First-principles data

A nanosheet of MoSSe (+2% equibiaxial in-plane strain) was studied in PBE0@PBE (remark: doubtful), where its electron affinity χ equals 3.24 eV.